Calculated properties

## YAl3N4 (Cm), electrons
HSE06 with spin–orbit coupling results
S (900 K, doping 1e+18 cm⁻³): -477 uV/K
S (900 K, doping 1e+19 cm⁻³): -283 uV/K
S (900 K, doping 1e+20 cm⁻³): -114 uV/K

## tetragonal FeMgO4Rh (P4122), at 600 K
r2SCAN+U results
phonon frequency below which 50% of the heat is carried: 72 cm^-1
phonon frequency below which 90% of the heat is carried: 141 cm^-1

## triclinic In2STe3Zn (P1)
r2SCAN results
remark: signs depend on the cell's orientation
second-order non-linear optical coefficient d14: 74.3 pm/V
second-order non-linear optical coefficient d12: 13.1 pm/V
second-order non-linear optical coefficient d31: -12.5 pm/V
second-order non-linear optical coefficient d32: -10.1 pm/V
second-order non-linear optical coefficient d23: 9.02 pm/V
second-order non-linear optical coefficient d11: -8.06 pm/V

## monoclinic HfMnO4 (P2/c), at 600 K
r2SCAN+U results
phonon frequency below which 50% of the heat is carried: 107 cm^-1
phonon frequency below which 90% of the heat is carried: 482 cm^-1

## rhombohedral Pt3Sn4 (R-3m)
r2SCAN results
resistivity ρa at room temperature: 11 uOhm cm
ρ (I ∥ c) at room temperature: 26 uOhm cm

## hexagonal F6K3NO3Si (P63/mmc), conduction electrons
HSE06 with spin–orbit coupling results
remark: The electrons are so heavy that they may hop rather than move in bands, which the calculation assumes
S (900 K, doping 1e+18 cm⁻³): -758 uV/K
S (900 K, doping 1e+19 cm⁻³): -559 uV/K
S (900 K, doping 1e+20 cm⁻³): -360 uV/K
S (900 K, doping 1e+21 cm⁻³): -157 uV/K

## triclinic In2S2Te2Zn (P1)
r2SCAN+rVV10 and r2SCAN results
remark: signs depend on the cell's orientation
piezoelectric strain tensor component d11: 2.6 pC/N
piezoelectric strain tensor component d12: -0.9 pC/N
piezoelectric strain tensor component d13: -0.7 pC/N
piezoelectric strain tensor component d14: 5.3 pC/N
piezoelectric strain tensor component d15: -2.3 pC/N
piezoelectric strain tensor component d16: -0.6 pC/N

## rhombohedral PbSb2Te4 (R-3m), holes in the valence band
HSE06 with spin–orbit coupling results
S (600 K, doping 1e+18 cm⁻³): 85 uV/K
S (600 K, doping 1e+19 cm⁻³): 271 uV/K
S (600 K, doping 1e+20 cm⁻³): 171 uV/K
S (600 K, doping 1e+21 cm⁻³): 60 uV/K

## rhombohedral MnO6Sc2Sn (R3), at 600 K
r2SCAN+U results
phonon thermal conductivity in the a direction inside one 100 nm grain: 3.2 W/m-K
grain-interior phonon thermal conductivity parallel to b at 100 nm grain size: 3.2 W/m-K
κL along c in a single 100 nm grain: 3.1 W/m-K

## monoclinic CaGeO8P2 (C2/c)
r2SCAN results
position of the strongest infrared absorption band: 944 cm^-1
highest infrared intensity among the vibrational modes: 2132 km/mol
total intensity of the IR-active modes: 9003 km/mol
wavenumber of the highest-lying longitudinal polar phonon: 1238 cm^-1

## monoclinic ordered Ge0.4375Si0.5625 (Pm), at 300 K
r2SCAN results
percentage ratio of third-order to harmonic forces under classical thermal sampling: 14
percent 4-phonon contribution to τ⁻¹ of heat-carrying phonons: 5

## monoclinic HO5PSi (C2/c)
r2SCAN results
position of the strongest infrared absorption band: 1120 cm^-1
highest infrared intensity among the vibrational modes: 1090 km/mol
total intensity of the IR-active modes: 7440 km/mol
wavenumber of the highest-lying longitudinal polar phonon: 3656 cm^-1

## orthorhombic Ge2LiN3 (Cmc21), holes in the valence band
r2SCAN with spin–orbit coupling results
S (900 K, doping 1e+18 cm⁻³): 875 uV/K
S (900 K, doping 1e+19 cm⁻³): 676 uV/K
S (900 K, doping 1e+20 cm⁻³): 478 uV/K
S (900 K, doping 1e+21 cm⁻³): 280 uV/K

## orthorhombic B5CuO10Tm (Ibam), at 600 K
r2SCAN results
median velocity of phonons carrying heat along the best-conducting direction: 2.9 km s⁻¹
median relaxation time of heat-carrying phonons along the highest-κ direction: 0.92 ps

## orthorhombic HfS3Sn (Pnma), at 300 K
r2SCAN+rVV10 results
phonon thermal conductivity in the a direction inside one 100 nm grain: 0.62 W/m-K
grain-interior phonon thermal conductivity parallel to b at 100 nm grain size: 3.5 W/m-K
κL along c in a single 100 nm grain: 0.50 W/m-K

## tetragonal NiPTa4 (P4/mcc)
PBEsol with spin–orbit coupling results
energy of the highest-frequency phonon mode: 49 meV

## Ag6MgF8 (R-3)
r2SCAN results
high-frequency dielectric constant ε∞: 3.59
ε0 − ε∞: 7.67
RI: 1.90
birefringence: 0.066
reflectivity below the band gap: 0.096
electronic polarisability: 22.5 Å³ per formula unit

## hexagonal MnOSe6Y4 (P63mc)
r2SCAN results
F_vib(50 K): 28 meV atom⁻¹
F_vib(100 K): 23 meV atom⁻¹
F_vib(200 K): 2 meV atom⁻¹
F_vib(298 K): -31 meV atom⁻¹
F_vib(600 K): -174 meV atom⁻¹
F_vib(1000 K): -424 meV atom⁻¹

## orthorhombic CdCsTe3Y (Cmcm), at 300 K
r2SCAN+rVV10 results
phonon thermal conductivity in the a direction inside one 100 nm grain: 1.2 W/m-K
grain-interior phonon thermal conductivity parallel to b at 100 nm grain size: 0.43 W/m-K
κL along c in a single 100 nm grain: 1.0 W/m-K

## monoclinic AgGeP3Si (Cm), holes in the valence band
r2SCAN with spin–orbit coupling results
remark: The undoped crystal's own electrons and holes change the coefficient by 10 μV/K or more up to 10²⁰ per cm³ at 300 K, up to 10²⁰ at 600 K and up to 10²⁰ at 900 K, and the second set's often at heavier doping and lower temperature too. Those values, of which some even have their sign reversed, hang on the overlap, and on giving electrons and holes the same relaxation time. r2SCAN can close a real gap. HSE06 gives these bands a gap of 0.31 eV
S (900 K, doping 1e+18 cm⁻³): -60 uV/K
S (900 K, doping 1e+19 cm⁻³): -55 uV/K
S (900 K, doping 1e+20 cm⁻³): -4 uV/K
S (900 K, doping 1e+21 cm⁻³): 67 uV/K

## rhombohedral LaSbSrTe (R3m)
r2SCAN and r2SCAN+rVV10 results
ordinary refractive index: 3.075
index of refraction for c-polarized light: 2.864

## orthorhombic S4SnSr2 (Ama2)
r2SCAN results
temperature coefficient of the valence band edge at room temperature (fixed lattice): 0.54 meV/K
zero-point renormalization of the valence band maximum at fixed lattice parameters: 111 meV
VBM renormalization at room temperature without thermal expansion: 227 meV

## triclinic AgC3N2H6S (P-1)
r2SCAN+rVV10 and r2SCAN results
position of the strongest infrared absorption band: 2131 cm^-1
highest infrared intensity among the vibrational modes: 904 km/mol
total intensity of the IR-active modes: 2289 km/mol
wavenumber of the highest-lying longitudinal polar phonon: 3497 cm^-1

## monoclinic CaO7Si2Ti (C2), holes in the valence band
r2SCAN with spin–orbit coupling results
S (900 K, doping 1e+18 cm⁻³): 814 uV/K
S (900 K, doping 1e+19 cm⁻³): 616 uV/K
S (900 K, doping 1e+20 cm⁻³): 418 uV/K
S (900 K, doping 1e+21 cm⁻³): 224 uV/K